{"formula": "PbLuAgF₆", "sg": "P6̄", "xc": "HSE06", "net magnetic moment μ [μB per atom]": 0.00}
{"formula": "Fe₂NiB₃", "sg": "P2₁/m", "xc": "r²SCAN", "remark": "the magnetic order is undecided", "net magnetic moment μ [μB per atom]": 0.64}
{"formula": "KBiF₆", "sg": "P312", "xc": "PBE0", "net magnetic moment μ [μB per atom]": 0.00}
{"formula": "LuCoO₃ perovskite", "xc": "PBEsol", "net magnetic moment μ [μB per atom]": 0.00}
{"formula": "Cr₃Se₃Br₂Cl", "sg": "P31m", "xc": "r2SCAN+rVV10", "net magnetic moment μ [μB per atom]": 1.00}
{"formula": "CsCuF₄", "sg": "I4/mcm", "xc": "PBE", "net magnetic moment μ [μB per atom]": 0.00}
{"formula": "NaBaFeIrO₆", "sg": "R3", "xc": "r2SCAN+U", "net magnetic moment μ [μB per atom]": 0.00}
{"formula": "LiLu4RhSi4", "sg": "P21/m", "xc": "PBE", "net magnetic moment μ [μB per atom]": 0.00}
{"formula": "Ba₃Y₂WO₉", "sg": "P3̄m1", "xc": "r²SCAN", "net magnetic moment μ [μB per atom]": 0.00}
{"formula": "LiAgIn₂Po₄", "sg": "I4̄", "xc": "r²SCAN", "net magnetic moment μ [μB per atom]": 0.00}
{"formula": "LaNi2Al5", "sg": "Immm", "xc": "r²SCAN", "net magnetic moment μ [μB per atom]": 0.00}
{"formula": "Li₂Mn₂GaTe₅", "sg": "C2", "xc": "r²SCAN", "net magnetic moment μ [μB per atom]": 0.90}
{"formula": "MgTiVO₄", "sg": "P4₁22", "xc": "r²SCAN", "net magnetic moment μ [μB per atom]": 0.00}
{"formula": "PrRu₂Ga₂B", "sg": "P4/mmm", "xc": "PBE", "remark": "4f moments left out", "net magnetic moment μ [μB per atom]": 0.00}
{"formula": "BaMn(BO₃)₂", "sg": "R3̄", "xc": "r2SCAN+rVV10", "net magnetic moment μ [μB per atom]": 0.00}
{"formula": "CoWN₂", "sg": "P6₃/mmc", "xc": "PBE", "net magnetic moment μ [μB per atom]": 0.00}
{"formula": "GdMg₃Rh₅B", "sg": "P2/m", "xc": "r²SCAN", "net magnetic moment μ [μB per atom]": 0.00}
{"formula": "KBiTi2O6", "sg": "Pmm2", "xc": "r2SCAN+U", "net magnetic moment μ [μB per atom]": 0.00}
{"formula": "Ca5As2Te", "sg": "I4/mcm", "xc": "PBE", "net magnetic moment μ [μB per atom]": 0.00}
{"formula": "TlMoO4", "sg": "I41/a", "xc": "HSEsol", "net magnetic moment μ [μB per atom]": 0.00}
{"formula": "AgCo₂Cl₆", "sg": "C2/m", "xc": "r2SCAN+U", "net magnetic moment μ [μB per atom]": 0.00}
{"formula": "CsAl2F6", "sg": "R-3m", "xc": "r²SCAN", "net magnetic moment μ [μB per atom]": 0.00}
{"formula": "Na2Ni3RuO8", "sg": "C2/m", "xc": "r2SCAN+U", "remark": "the magnetic order is undecided", "net magnetic moment μ [μB per atom]": 0.37}
{"formula": "Lu₄BiO₄I", "sg": "Cmmm", "xc": "optB86b-vdW", "net magnetic moment μ [μB per atom]": 0.00}